Relaxed structures from a DFT study of interstitial O near the interface of monoclinic HfO2(001) on amorphous SiO2

They can include metastable forms and reference structures, such as a clean host or a free molecule. Learned potentials proposed many of the starting structures, and made any amorphous part.

A periodic cell (Hf50O179Si39, charge +2), relaxed in r2SCAN:
268
Lattice="11.4649 0 0 0.1224 11.5557 0 0 0 26.6217" pbc="T T T"
O 0.537 4.088 0.05
O 10.503 1.833 0.099
O 2.883 8.651 0.112
O 7.943 8.828 0.109
O 3.468 11.33 0.089
O 1.176 6.747 0.197
O 6.165 4.151 0.28
O 2.797 2.296 0.527
O 9.653 5.293 0.527
O 0.584 9.325 0.506
O 7.449 0.263 0.639
Hf 5.658 11.397 0.713
O 5.424 6.981 0.798
Hf 3.502 6.785 1.026
Hf 9.995 9.01 0.983
Hf 0.79 2.238 1.213
Hf 7.776 4.49 1.231
Hf 9.154 0.781 1.405
Hf 4.73 3.188 1.397
Hf 0.136 5.577 1.582
Hf 2.418 10.113 1.558
Hf 6.83 7.971 1.669
O 1.201 0.317 1.773
O 8.306 2.676 1.782
O 3.619 4.882 1.754
O 5.873 9.715 1.89
O 10.651 7.357 2.001
O 5.493 1.442 2.37
O 10.149 10.684 2.409
O 0.93 3.777 2.542
O 7.765 6.16 2.453
O 3.311 8.366 2.582
O 10.82 1.751 2.728
O 8.62 8.668 2.718
O 6.311 4.021 2.809
O 1.726 6.289 2.786
O 3.893 10.976 2.761
O 3.577 2.856 3.247
O 10.352 5.124 3.229
O 8.17 0.565 3.296
O 1.272 9.746 3.282
O 5.919 7.586 3.503
Hf 0.229 0.011 3.656
Hf 7.158 2.295 3.688
Hf 2.641 4.62 3.697
Hf 9.514 6.978 3.71
Hf 4.865 9.353 3.752
Hf 3.997 1.052 4.039
Hf 10.879 3.354 4.148
Hf 1.797 7.938 4.139
Hf 8.688 10.302 4.103
Hf 6.341 5.684 4.167
O 1.96 0.797 4.401
O 8.871 3.062 4.476
O 4.342 5.403 4.466
O 6.677 10.045 4.457
O 11.252 7.572 4.556
O 5.895 1.316 5.047
O 1.335 3.639 5.098
O 8.244 5.934 5.107
O 10.576 10.554 5.055
O 3.679 8.253 5.168
O 11.166 1.474 5.323
O 4.393 10.73 5.348
O 6.619 3.786 5.379
O 2.086 6.087 5.399
O 8.971 8.392 5.366
O 3.623 2.041 5.92
O 1.396 8.972 5.94
O 10.521 4.383 5.953
O 8.31 11.279 5.952
O 5.982 6.588 6.055
Hf 1.614 1.75 6.275
Hf 8.502 4.066 6.335
Hf 10.873 8.64 6.335
Hf 6.307 10.969 6.301
Hf 3.956 6.365 6.371
Hf 9.933 0.429 6.711
Hf 5.349 2.753 6.72
Hf 3.144 9.661 6.749
Hf 0.797 5.076 6.769
Hf 7.724 7.353 6.777
O 2.157 11.447 7.027
O 8.959 2.226 7.091
O 4.39 4.535 7.132
O 6.732 9.125 7.096
O 11.342 6.874 7.214
O 6.249 1.051 7.677
O 1.686 3.369 7.707
O 10.916 10.285 7.661
O 8.599 5.664 7.755
O 4.036 7.96 7.776
O 0.128 1.318 7.922
O 4.812 10.532 7.937
O 7.04 3.641 7.993
O 2.475 5.931 8.036
O 9.377 8.209 8.026
O 8.896 0.115 8.566
O 4.328 2.444 8.56
O 11.189 4.74 8.588
O 2.062 9.321 8.55
O 6.692 7.051 8.687
Hf 7.947 1.897 8.901
Hf 5.698 8.82 8.943
Hf 1.127 11.145 8.854
Hf 3.356 4.214 8.965
Hf 10.268 6.535 9.043
Hf 4.76 0.605 9.295
Hf 0.2 2.93 9.345
Hf 7.112 5.223 9.415
Hf 2.532 7.545 9.444
Hf 9.416 9.829 9.357
O 2.759 0.28 9.637
O 7.428 9.571 9.714
O 9.662 2.582 9.768
O 5.115 4.905 9.867
O 0.559 7.125 9.91
O 11.329 10.113 10.222
O 6.661 0.846 10.294
O 2.066 3.174 10.301
O 8.965 5.473 10.386
O 4.459 7.747 10.414
O 0.509 1.001 10.495
O 5.18 10.238 10.522
O 7.346 3.327 10.555
O 2.856 5.611 10.64
O 9.717 7.956 10.729
O 4.376 1.606 11.096
O 11.291 4.005 11.19
O 2.148 8.793 11.173
O 9.022 10.906 11.177
Hf 2.358 1.208 11.498
Hf 9.231 3.724 11.539
O 6.737 6.102 11.538
Hf 7.091 10.495 11.605
Hf 4.743 5.899 11.656
Hf 0.133 8.234 11.721
Hf 6.194 2.203 11.834
Hf 10.84 11.466 11.78
Hf 3.938 9.419 11.92
Hf 1.601 4.579 12
O 9.886 1.812 12.191
Hf 8.439 7.026 12.345
O 7.516 8.751 12.328
O 3.079 11.106 12.296
O 5.048 3.83 12.544
O 1.506 6.886 12.591
O 2.561 2.867 12.821
O 11.021 9.787 12.765
O 7.242 0.673 12.961
O 4.063 7.673 13.036
O 0.759 0.577 13.101
O 7.733 3.039 13.077
O 9.378 4.966 13.097
O 5.494 10.497 13.098
O 10.508 7.084 13.168
O 3.308 5.367 13.28
O 9.757 1.401 13.596
O 4.795 1.566 13.64
Si 3.999 3.065 13.571
O 0.522 4.833 13.64
Si 2.766 6.859 13.633
Si 8.147 1.703 13.889
Si 10.615 5.609 13.949
Si 5.035 0.014 14.279
O 8.048 6.957 14.318
O 1.61 9.777 14.26
Si 0.851 11.255 14.464
O 3.782 3.454 15.077
O 2.322 7.377 15.097
O 3.916 10.939 15.051
O 10.838 10.989 15.111
O 6.092 0.209 15.471
O 8.013 1.78 15.485
O 10.443 5.412 15.54
O 8.959 9.106 15.526
Si 1.604 8.767 15.554
O 1.563 0.42 15.666
Si 8.187 7.681 15.751
O 11.516 8.589 15.937
Si 10.353 9.737 16.028
Si 2.909 11.108 16.297
Si 6.714 1.371 16.407
O 6.723 7.905 16.368
Si 4.42 3.568 16.547
O 5.779 2.68 16.58
O 2.406 9.602 16.7
O 4.653 5.145 16.767
O 8.96 6.866 16.942
Si 10.216 5.86 17.085
O 3.451 0.347 17.517
O 10.195 10.256 17.531
O 3.309 3.004 17.564
O 11.532 6.622 17.631
O 4.521 7.702 17.616
Si 6.025 8.311 17.758
O 7.064 0.772 17.852
Si 4.127 6.155 17.925
O 6.213 9.899 17.891
O 2.547 6.016 18.104
O 9.978 4.671 18.196
Si 3.003 1.654 18.388
O 1.437 1.526 18.715
Si 1.149 6.379 18.801
Si 6.934 11.022 18.807
O 6.621 7.669 19.136
Si 9.989 10.522 19.103
O 4.911 5.67 19.253
O 8.389 10.594 19.393
O 10.625 0.33 19.498
O 3.947 1.696 19.68
Si 10.676 4.359 19.664
O 0.62 5.159 19.716
O 1.324 7.711 19.676
Si 0.296 1.411 19.865
O 10.976 2.808 19.935
O 10.694 9.329 19.947
Si 6.103 6.427 20.034
O 5.868 11.29 19.989
O 7.343 5.446 20.305
Si 0.687 8.908 20.524
O 1.75 10.144 20.487
Si 4.753 0.771 20.726
O 9.764 4.847 20.911
O 1.075 1.007 21.25
O 5.776 1.721 21.527
Si 8.299 5.006 21.531
O 5.453 6.835 21.476
O 3.59 0.033 21.611
Si 2.115 11.259 21.621
O 5.188 4.21 22
O 7.72 3.589 22.126
O 0.516 8.466 22.078
Si 6.219 3.01 22.363
Si 5.022 5.722 22.567
O 8.28 6.178 22.684
O 3.539 5.868 23.14
O 1.65 10.624 23.063
Si 0.718 9.321 23.427
O 6.069 2.506 23.91
O 5.986 5.844 23.866
Si 7.389 6.599 23.984
O 10.746 9.759 24.011
O 10.148 0.68 24.328
O 7.119 8.167 24.256
O 11.236 2.981 24.411
O 1.71 4.676 24.366
O 8.26 10.432 24.512
O 3.553 1.452 24.601
Si 3.213 5.183 24.573
O 1.351 8.398 24.596
O 10.711 5.502 24.753
Si 9.793 10.762 24.808
Si 4.828 2.455 24.911
O 4.143 3.912 24.976
Si 0.327 4.355 25.057
Si 11.102 1.606 25.197
O 8.138 6.025 25.316
Si 7.271 9.408 25.294
O 1.14 1.079 25.676
O 5.947 10.199 25.745
O 3.402 6.22 25.759
Si 9.683 6.207 25.772
Si 2.772 1.101 25.978
O 10.141 7.715 26.016
Si 1.391 8.235 26.187
O 5.241 1.843 26.384
O 9.941 10.775 26.441

A periodic cell (Hf50O179Si39, charge +2, net moment 2 μB), relaxed in r2SCAN:
268
Lattice="11.4649 0 0 0.1224 11.5557 0 0 0 26.6217" pbc="T T T"
O 0.521 4.09 0.028
O 10.47 1.853 0.076
O 2.876 8.65 0.073
O 7.927 8.866 0.1
O 3.426 11.324 0.071
O 1.171 6.739 0.193
O 6.105 4.165 0.272
O 2.761 2.299 0.489
O 9.649 5.299 0.545
O 0.58 9.318 0.488
O 7.437 0.27 0.603
Hf 5.664 11.415 0.64
O 5.462 7.01 0.737
Hf 3.549 6.79 0.909
Hf 9.984 9.035 0.946
Hf 0.761 2.249 1.187
Hf 7.721 4.519 1.193
Hf 4.69 3.199 1.348
Hf 9.107 0.811 1.369
Hf 2.39 10.11 1.522
Hf 0.123 5.596 1.558
O 3.58 4.914 1.733
Hf 6.812 8.014 1.651
O 1.167 0.324 1.754
O 8.279 2.716 1.782
O 5.826 9.743 1.866
O 10.623 7.374 1.987
O 5.455 1.47 2.349
O 7.737 6.184 2.44
O 10.113 10.715 2.381
O 0.898 3.787 2.522
O 3.273 8.368 2.554
O 10.795 1.77 2.718
O 8.6 8.694 2.701
O 6.275 4.053 2.795
O 1.65 6.291 2.823
O 3.832 10.984 2.766
O 3.522 2.869 3.213
O 10.323 5.14 3.233
O 8.126 0.584 3.267
O 1.23 9.752 3.262
O 5.88 7.604 3.484
Hf 0.194 0.017 3.617
Hf 7.121 2.317 3.641
Hf 2.607 4.637 3.663
Hf 9.48 6.989 3.673
Hf 4.816 9.366 3.718
Hf 3.958 1.07 3.994
Hf 10.842 3.373 4.118
Hf 6.303 5.709 4.135
Hf 1.755 7.951 4.102
Hf 8.649 10.325 4.06
O 1.916 0.813 4.387
O 6.635 10.062 4.437
O 8.836 3.057 4.489
O 4.304 5.421 4.456
O 11.207 7.589 4.548
O 5.848 1.331 5.022
O 10.528 10.563 5.03
O 1.29 3.652 5.086
O 8.203 5.946 5.1
O 3.63 8.262 5.149
O 11.127 1.486 5.322
O 8.918 8.408 5.343
O 4.348 10.738 5.338
O 6.577 3.799 5.365
O 2.044 6.091 5.411
O 3.577 2.06 5.889
O 1.349 8.982 5.929
O 8.264 11.321 5.922
O 10.483 4.396 5.954
O 5.941 6.606 6.044
Hf 1.578 1.756 6.242
Hf 8.463 4.08 6.303
Hf 3.915 6.383 6.341
Hf 10.825 8.658 6.293
Hf 6.262 10.985 6.263
Hf 9.88 0.455 6.671
Hf 5.305 2.757 6.674
Hf 0.765 5.069 6.742
Hf 7.682 7.372 6.745
Hf 3.092 9.675 6.716
O 2.096 11.458 7.018
O 8.955 2.275 7.138
O 4.339 4.545 7.114
O 6.687 9.141 7.082
O 11.297 6.867 7.199
O 10.859 10.32 7.624
O 6.205 1.074 7.654
O 1.635 3.372 7.701
O 8.557 5.672 7.757
O 3.983 7.976 7.758
O 0.072 1.34 7.946
O 4.762 10.547 7.921
O 6.983 3.65 7.981
O 2.425 5.939 8.042
O 9.34 8.233 7.983
O 8.827 0.143 8.528
O 4.256 2.442 8.521
O 2.013 9.335 8.546
O 11.134 4.718 8.637
O 6.652 7.056 8.683
Hf 1.063 11.143 8.841
Hf 7.889 1.912 8.888
Hf 3.302 4.21 8.909
Hf 5.642 8.826 8.91
Hf 10.229 6.533 8.967
Hf 4.691 0.612 9.258
Hf 0.121 2.896 9.346
Hf 9.373 9.882 9.296
Hf 7.051 5.212 9.381
Hf 2.467 7.571 9.417
O 2.682 0.294 9.632
O 7.383 9.556 9.701
O 5.047 4.911 9.84
O 9.613 2.533 9.911
O 0.491 7.13 9.899
O 11.251 10.14 10.179
O 6.578 0.851 10.251
O 1.967 3.22 10.301
O 8.912 5.474 10.423
O 4.395 7.735 10.395
O 0.433 1.024 10.534
O 7.307 3.333 10.545
O 5.113 10.219 10.506
O 2.787 5.592 10.65
O 9.654 7.976 10.623
O 4.299 1.625 11.062
O 8.956 10.944 11.134
O 2.079 8.704 11.203
O 11.22 3.956 11.426
Hf 2.307 1.163 11.508
O 6.648 6.134 11.478
Hf 9.171 3.674 11.636
Hf 4.671 5.899 11.625
Hf 7.04 10.464 11.569
Hf 0.102 8.255 11.691
Hf 6.11 2.198 11.785
Hf 10.738 11.551 11.812
Hf 1.593 4.546 11.927
Hf 3.866 9.397 11.912
Hf 8.422 7.079 11.979
O 7.466 8.71 12.341
O 2.987 11.063 12.277
O 4.978 3.864 12.509
O 1.222 6.634 12.682
O 11.029 9.851 12.67
O 9.63 1.681 12.79
O 2.526 2.849 12.808
O 7.194 0.67 12.86
O 3.873 7.58 12.984
O 0.711 0.65 13.124
O 7.607 3.081 13.053
O 9.216 5.098 13.116
O 10.261 7.275 13.141
O 5.446 10.47 13.072
O 3.121 5.276 13.322
Si 3.97 3.068 13.546
O 4.765 1.567 13.584
Si 8.236 1.695 13.642
Si 2.576 6.783 13.611
Si 5.028 0.018 14.233
O 0.403 3.706 14.191
Si 9.762 6.134 14.228
O 1.57 9.776 14.253
Si 0.833 11.262 14.433
O 8.379 6.864 14.724
O 3.907 10.994 15.042
O 10.768 11.051 14.994
O 3.819 3.437 15.067
O 2.191 7.353 15.074
O 0.82 3.282 15.236
O 8.19 1.661 15.261
O 6.135 0.215 15.375
O 10.528 5.573 15.54
Si 1.56 8.777 15.55
O 1.517 0.372 15.693
O 8.918 9.248 15.784
O 11.466 8.686 15.974
Si 8.342 7.763 16.089
Si 10.371 9.902 16.074
Si 6.876 1.362 16.23
Si 2.904 11.09 16.296
O 5.973 2.711 16.395
Si 4.574 3.544 16.488
O 6.834 7.767 16.569
O 4.755 5.13 16.723
O 2.437 9.564 16.671
Si 10.444 5.938 17.172
O 9.248 7.028 17.221
O 3.449 0.295 17.534
O 3.52 2.942 17.539
O 10.41 10.564 17.522
O 0.4 6.572 17.567
O 7.209 0.779 17.695
O 4.593 7.687 17.685
O 6.321 9.921 17.838
Si 4.306 6.1 17.949
Si 6.073 8.338 17.875
O 10.181 4.743 18.262
O 2.762 5.901 18.289
Si 3.107 1.638 18.392
O 1.535 1.611 18.731
Si 7.064 11.075 18.714
Si 1.36 6.409 18.866
Si 10.135 10.654 19.109
O 5.214 5.604 19.181
O 6.657 7.796 19.29
O 8.519 10.66 19.315
O 10.736 0.433 19.643
O 1.499 7.812 19.621
O 4.039 1.675 19.688
Si 10.819 4.444 19.776
O 10.841 9.394 19.847
Si 0.453 1.491 19.942
O 0.717 5.31 19.851
O 6.005 11.341 19.897
O 11.165 2.904 20.027
Si 6.231 6.457 20.095
O 7.514 5.55 20.381
Si 0.818 8.983 20.482
O 1.871 10.224 20.472
Si 4.891 0.767 20.711
O 9.87 4.873 21.009
O 1.28 1.075 21.291
O 5.93 1.715 21.488
O 5.454 6.804 21.476
O 3.758 0.008 21.619
Si 8.4 5.038 21.63
Si 2.269 11.287 21.649
O 5.248 4.18 21.947
O 0.597 8.525 22.022
O 7.785 3.617 22.175
Si 6.286 3.006 22.367
Si 5.034 5.671 22.552
O 8.346 6.184 22.795
O 3.537 5.801 23.073
O 1.763 10.624 23.062
Si 0.773 9.349 23.403
O 6.05 2.482 23.891
O 5.996 5.789 23.85
O 10.797 9.822 23.94
Si 7.37 6.579 24.046
O 10.103 0.706 24.302
O 1.67 4.722 24.337
O 7.077 8.142 24.279
O 11.227 2.988 24.384
Si 3.193 5.174 24.533
O 8.279 10.387 24.464
O 3.513 1.419 24.56
O 1.336 8.387 24.575
O 10.653 5.489 24.749
Si 9.802 10.765 24.774
Si 4.786 2.427 24.873
O 4.096 3.877 24.919
Si 0.303 4.366 25.039
Si 11.07 1.617 25.174
Si 7.261 9.415 25.275
O 8.087 6.011 25.401
O 1.102 1.073 25.653
O 3.45 6.227 25.677
O 5.931 10.212 25.689
Si 9.659 6.209 25.79
Si 2.737 1.091 25.948
O 10.114 7.723 25.994
Si 1.376 8.219 26.172
O 5.193 1.826 26.348
O 9.961 10.778 26.398

A periodic cell (Hf50O179Si39, charge +2, net moment 2 μB), relaxed in r2SCAN:
268
Lattice="11.4649 0 0 0.1224 11.5557 0 0 0 26.6217" pbc="T T T"
O 0.52 4.09 0.028
O 10.47 1.853 0.075
O 2.875 8.65 0.073
O 7.926 8.866 0.1
O 3.425 11.324 0.071
O 1.17 6.739 0.192
O 6.104 4.165 0.272
O 2.761 2.298 0.489
O 9.648 5.299 0.545
O 0.58 9.318 0.488
O 7.436 0.269 0.602
Hf 5.664 11.415 0.64
O 5.462 7.01 0.737
Hf 3.548 6.79 0.909
Hf 9.984 9.034 0.945
Hf 0.761 2.249 1.187
Hf 7.72 4.519 1.193
Hf 4.689 3.199 1.348
Hf 9.107 0.811 1.368
Hf 2.389 10.109 1.522
Hf 0.122 5.596 1.558
O 3.579 4.914 1.732
Hf 6.812 8.014 1.651
O 1.166 0.324 1.754
O 8.279 2.716 1.781
O 5.825 9.743 1.866
O 10.622 7.374 1.986
O 5.455 1.47 2.348
O 7.736 6.184 2.44
O 10.112 10.714 2.381
O 0.897 3.787 2.522
O 3.272 8.368 2.553
O 10.794 1.77 2.717
O 8.599 8.694 2.7
O 6.274 4.053 2.795
O 1.65 6.291 2.823
O 3.831 10.984 2.765
O 3.522 2.869 3.212
O 10.322 5.14 3.232
O 8.125 0.584 3.266
O 1.23 9.752 3.261
O 5.88 7.604 3.483
Hf 0.193 0.017 3.617
Hf 7.12 2.317 3.641
Hf 2.607 4.637 3.663
Hf 9.479 6.989 3.672
Hf 4.815 9.366 3.717
Hf 3.957 1.07 3.993
Hf 10.842 3.373 4.118
Hf 6.302 5.709 4.134
Hf 1.755 7.951 4.101
Hf 8.648 10.325 4.06
O 1.916 0.813 4.386
O 6.635 10.062 4.436
O 8.836 3.057 4.489
O 4.303 5.421 4.456
O 11.207 7.589 4.547
O 5.848 1.331 5.021
O 10.527 10.563 5.029
O 1.29 3.652 5.085
O 8.202 5.946 5.1
O 3.629 8.262 5.148
O 11.126 1.486 5.322
O 8.917 8.407 5.343
O 4.347 10.738 5.337
O 6.576 3.799 5.364
O 2.043 6.091 5.411
O 3.577 2.06 5.889
O 1.348 8.982 5.929
O 8.264 11.321 5.921
O 10.482 4.396 5.954
O 5.94 6.606 6.043
Hf 1.577 1.756 6.242
Hf 8.462 4.08 6.302
Hf 3.915 6.383 6.341
Hf 10.824 8.658 6.292
Hf 6.261 10.985 6.263
Hf 9.88 0.455 6.671
Hf 5.304 2.757 6.674
Hf 0.765 5.069 6.741
Hf 7.682 7.372 6.745
Hf 3.091 9.675 6.716
O 2.095 11.458 7.018
O 8.955 2.275 7.137
O 4.338 4.544 7.114
O 6.686 9.141 7.082
O 11.297 6.867 7.199
O 10.858 10.32 7.623
O 6.205 1.074 7.654
O 1.634 3.372 7.701
O 8.556 5.672 7.756
O 3.983 7.976 7.758
O 0.071 1.34 7.945
O 4.762 10.547 7.92
O 6.983 3.649 7.98
O 2.424 5.938 8.042
O 9.339 8.233 7.982
O 8.827 0.143 8.528
O 4.255 2.441 8.521
O 2.012 9.335 8.545
O 11.133 4.718 8.636
O 6.652 7.056 8.682
Hf 1.063 11.143 8.841
Hf 7.889 1.913 8.888
Hf 3.302 4.21 8.909
Hf 5.641 8.826 8.91
Hf 10.229 6.533 8.966
Hf 4.691 0.612 9.258
Hf 0.12 2.895 9.346
Hf 9.373 9.882 9.295
Hf 7.05 5.212 9.381
Hf 2.466 7.571 9.417
O 2.682 0.294 9.632
O 7.383 9.556 9.7
O 5.046 4.911 9.839
O 9.613 2.534 9.91
O 0.491 7.13 9.899
O 11.251 10.139 10.179
O 6.578 0.852 10.25
O 1.966 3.221 10.301
O 8.912 5.474 10.422
O 4.395 7.735 10.394
O 0.433 1.024 10.533
O 7.306 3.333 10.544
O 5.113 10.219 10.505
O 2.787 5.592 10.65
O 9.654 7.976 10.622
O 4.298 1.626 11.061
O 8.956 10.944 11.133
O 2.078 8.705 11.203
O 11.219 3.957 11.427
Hf 2.307 1.163 11.508
O 6.647 6.134 11.476
Hf 9.17 3.674 11.636
Hf 4.671 5.899 11.625
Hf 7.04 10.464 11.568
Hf 0.102 8.255 11.691
Hf 6.11 2.198 11.785
Hf 10.738 11.551 11.81
Hf 1.593 4.547 11.927
Hf 3.865 9.397 11.912
Hf 8.421 7.079 11.978
O 7.465 8.71 12.34
O 2.987 11.064 12.277
O 4.977 3.864 12.509
O 1.221 6.635 12.682
O 11.028 9.851 12.67
O 9.63 1.682 12.789
O 2.524 2.849 12.807
O 7.194 0.67 12.859
O 3.873 7.58 12.983
O 0.71 0.649 13.122
O 7.606 3.08 13.053
O 9.21 5.101 13.115
O 10.261 7.275 13.14
O 5.447 10.47 13.072
O 3.12 5.276 13.323
Si 3.968 3.067 13.546
O 4.764 1.566 13.583
Si 8.236 1.695 13.642
Si 2.575 6.783 13.611
Si 5.027 0.017 14.232
O 0.4 3.697 14.197
Si 9.76 6.136 14.228
O 1.569 9.776 14.253
Si 0.833 11.263 14.432
O 8.38 6.868 14.726
O 3.908 10.992 15.041
O 10.768 11.052 14.994
O 3.817 3.433 15.067
O 2.191 7.354 15.073
O 0.819 3.284 15.247
O 8.19 1.662 15.261
O 6.135 0.216 15.374
O 10.526 5.572 15.538
Si 1.559 8.777 15.55
O 1.519 0.373 15.691
O 8.918 9.251 15.789
O 11.465 8.686 15.974
Si 8.344 7.765 16.092
Si 10.372 9.904 16.076
Si 6.875 1.364 16.23
Si 2.904 11.09 16.294
O 5.973 2.714 16.393
Si 4.573 3.545 16.487
O 6.836 7.766 16.572
O 4.751 5.132 16.72
O 2.436 9.565 16.671
Si 10.446 5.937 17.171
O 9.252 7.029 17.222
O 3.45 0.296 17.532
O 3.521 2.942 17.54
O 10.417 10.567 17.523
O 0.404 6.569 17.563
O 7.207 0.781 17.694
O 4.593 7.687 17.685
O 6.32 9.923 17.837
Si 4.307 6.101 17.948
Si 6.073 8.34 17.876
O 10.182 4.744 18.262
O 2.765 5.901 18.296
Si 3.107 1.637 18.392
O 1.536 1.609 18.73
Si 7.064 11.076 18.713
Si 1.36 6.41 18.866
Si 10.136 10.657 19.109
O 5.221 5.604 19.176
O 6.656 7.8 19.292
O 8.52 10.662 19.311
O 10.735 0.436 19.645
O 1.496 7.816 19.616
O 4.039 1.674 19.688
Si 10.82 4.445 19.776
Si 0.455 1.492 19.942
O 0.716 5.315 19.853
O 10.84 9.397 19.85
O 6.006 11.341 19.897
O 11.169 2.906 20.027
Si 6.232 6.458 20.094
O 7.516 5.554 20.383
Si 0.818 8.985 20.482
O 1.871 10.225 20.472
Si 4.892 0.767 20.711
O 9.87 4.872 21.01
O 1.281 1.077 21.292
O 5.931 1.714 21.488
O 5.451 6.803 21.474
O 3.759 0.008 21.62
Si 8.401 5.038 21.631
Si 2.27 11.287 21.649
O 5.246 4.179 21.946
O 0.599 8.524 22.021
O 7.784 3.618 22.175
Si 6.285 3.006 22.366
Si 5.033 5.67 22.55
O 8.347 6.184 22.797
O 3.536 5.801 23.073
O 1.763 10.624 23.062
Si 0.774 9.349 23.402
O 5.995 5.788 23.848
O 6.049 2.483 23.891
O 10.797 9.822 23.939
Si 7.37 6.578 24.046
O 10.102 0.706 24.301
O 1.669 4.723 24.337
O 7.076 8.142 24.279
O 11.227 2.987 24.384
Si 3.193 5.174 24.533
O 8.279 10.386 24.464
O 3.512 1.419 24.56
O 1.336 8.387 24.575
O 10.652 5.488 24.748
Si 9.802 10.764 24.773
Si 4.785 2.427 24.873
O 4.095 3.877 24.919
Si 0.302 4.366 25.039
Si 11.069 1.616 25.173
Si 7.261 9.415 25.275
O 8.085 6.011 25.402
O 1.101 1.072 25.653
O 3.45 6.227 25.677
O 5.931 10.212 25.688
Si 9.658 6.209 25.79
Si 2.736 1.091 25.948
O 10.113 7.722 25.994
Si 1.376 8.219 26.172
O 5.192 1.825 26.348
O 9.96 10.777 26.397
